According to r2SCAN+rVV10, rhombohedral SrOsCl6 (R-3m) has an electron mass (in the ab plane) of 5.7 m_e and an electron mass (along c) of 5.2 m_e.
At the r²SCAN level, monoclinic Ti8O2N3 (C2/m) shows an electrons per atom (filled shells, Ti 3d) of 2.7, a band centre from the Fermi level (filled shells, Ti 3d) of -2.42 eV, an electrons per atom (filled shells, O 2p) of 4.9, a band centre from the Fermi level (filled shells, O 2p) of -7.66 eV, an electrons per atom (filled shells, N 2p) of 4.1 and a band centre from the Fermi level (filled shells, N 2p) of -5.69 eV.